First-principles data

With PBEsol, we obtain for the Si–vacancy pair moving on the Ir sublattice in Ir (path: the lowest for long-range travel) (remark: this method missed its lab check) a lowest principal value of the migration dipole tensor, P$_{saddle}$ − ⟨P$_{ground}$⟩ with the ground state averaged over its orientations (positive when it dilates the lattice) of 1.8 eV, a middle eigenvalue of ΔP = P$_{saddle}$ − ⟨P$_{ground}$ state⟩, with ⟨ ⟩ the average over orientations (positive for lattice expansion) of 1.9 eV and a largest principal value of the saddle-point elastic dipole tensor relative to the orientationally averaged ground-state dipole tensor (positive for lattice expansion) of 15.5 eV.
With HSE06, we obtain for B migration by the interstitial mechanism in wurtzite AlN (P63mc) (path: the lowest for long-range travel within one plane, charge +3) (remark: not checked against measurements) a lowest principal value of the migration dipole tensor, P$_{saddle}$ − ⟨P$_{ground}$⟩ with the ground state averaged over its orientations (positive when it dilates the lattice) of -6.3 eV, a middle eigenvalue of ΔP = P$_{saddle}$ − ⟨P$_{ground}$ state⟩, with ⟨ ⟩ the average over orientations (positive for lattice expansion) of 1.4 eV and a largest principal value of the saddle-point elastic dipole tensor relative to the orientationally averaged ground-state dipole tensor (positive for lattice expansion) of 11.7 eV.
Calculations on Si$_\text{i}$ diffusion in monoclinic ZrO$_{2}$ (path: the lowest for long-range travel within one plane, charge +4) with HSE06 (remark: not checked against measurements) yield a lowest principal value of the migration dipole tensor, P$_{saddle}$ − ⟨P$_{ground}$⟩ with the ground state averaged over its orientations (positive when it dilates the lattice) of -19.2 eV, a middle eigenvalue of ΔP = P$_{saddle}$ − ⟨P$_{ground}$ state⟩, with ⟨ ⟩ the average over orientations (positive for lattice expansion) of 3.7 eV and a largest principal value of the saddle-point elastic dipole tensor relative to the orientationally averaged ground-state dipole tensor (positive for lattice expansion) of 17.5 eV.
With r²SCAN, we obtain for the Al–vacancy pair moving on the B sublattice in BN (#216) (path: the lowest for long-range travel, charge -3) (remark: a rival form or path lies close; not checked against measurements) a lowest principal value of the migration dipole tensor, P$_{saddle}$ − ⟨P$_{ground}$⟩ with the ground state averaged over its orientations (positive when it dilates the lattice) of -7.9 eV, a middle eigenvalue of ΔP = P$_{saddle}$ − ⟨P$_{ground}$ state⟩, with ⟨ ⟩ the average over orientations (positive for lattice expansion) of -4.5 eV and a largest principal value of the saddle-point elastic dipole tensor relative to the orientationally averaged ground-state dipole tensor (positive for lattice expansion) of 14.8 eV.
With HSE06, we obtain for Ga$_\text{i}$ diffusion in HfZrO$_{4}$ (#7) (an ordered alloy, path: the lowest for long-range travel along one line, charge +1) (remark: a rival form or path lies close; not checked against measurements) a lowest principal value of the migration dipole tensor, P$_{saddle}$ − ⟨P$_{ground}$⟩ with the ground state averaged over its orientations (positive when it dilates the lattice) of 4.5 eV, a middle eigenvalue of ΔP = P$_{saddle}$ − ⟨P$_{ground}$ state⟩, with ⟨ ⟩ the average over orientations (positive for lattice expansion) of 17.1 eV and a largest principal value of the saddle-point elastic dipole tensor relative to the orientationally averaged ground-state dipole tensor (positive for lattice expansion) of 22.3 eV.
Calculations on Hf$_\text{i}$ diffusion in Si (path: the lowest for long-range travel, charge 0) with HSE06 (remark: a change of spin could lower the barrier; the same calculation in r2SCAN missed its lab check) yield a lowest principal value of the migration dipole tensor, P$_{saddle}$ − ⟨P$_{ground}$⟩ with the ground state averaged over its orientations (positive when it dilates the lattice) of -2.5 eV, a middle eigenvalue of ΔP = P$_{saddle}$ − ⟨P$_{ground}$ state⟩, with ⟨ ⟩ the average over orientations (positive for lattice expansion) of 5.6 eV and a largest principal value of the saddle-point elastic dipole tensor relative to the orientationally averaged ground-state dipole tensor (positive for lattice expansion) of 17.2 eV.
With HSE06, we obtain for Pd$_\text{i}$ diffusion in zinc-blende SiGe (an ordered alloy, path: the lowest for long-range travel, charge 0) (remark: not checked against measurements) a lowest principal value of the migration dipole tensor, P$_{saddle}$ − ⟨P$_{ground}$⟩ with the ground state averaged over its orientations (positive when it dilates the lattice) of -1.6 eV, a middle eigenvalue of ΔP = P$_{saddle}$ − ⟨P$_{ground}$ state⟩, with ⟨ ⟩ the average over orientations (positive for lattice expansion) of -0.2 eV and a largest principal value of the saddle-point elastic dipole tensor relative to the orientationally averaged ground-state dipole tensor (positive for lattice expansion) of 1.0 eV.
Calculations on B$_\text{i}$ diffusion in Al (path: the lowest for long-range travel) with r²SCAN (remark: the same calculation in PBEsol missed its lab check) yield a lowest principal value of the migration dipole tensor, P$_{saddle}$ − ⟨P$_{ground}$⟩ with the ground state averaged over its orientations (positive when it dilates the lattice) of -3.3 eV, a middle eigenvalue of ΔP = P$_{saddle}$ − ⟨P$_{ground}$ state⟩, with ⟨ ⟩ the average over orientations (positive for lattice expansion) of -0.8 eV and a largest principal value of the saddle-point elastic dipole tensor relative to the orientationally averaged ground-state dipole tensor (positive for lattice expansion) of 11.6 eV.